First-principles data

Task: estimate the r2SCAN+rVV10 result for Cu2 Se4 W1 (space group I-42m).
Answer: incompressibility 29 GPa

Task: estimate the hybrid DFT (HSE06) result for B2 K3 O6 Y1 (space group Pnnm).
Answer: computed direct band gap 4.87 eV and computed band gap with SOC 4.87 eV